First-principles data

| Compound | Symmetry | System | Theory | Energy relative to the unstrained structure [meV/atom] | Average in-plane stress (tensile positive) [GPa] |
|---|---|---|---|---|---|
| CsTiBr3 | P63/mmc | +1% biaxial strain in the (0001) plane | PET-OMat-S (machine-learned potential) | 0.525 | 0.238 |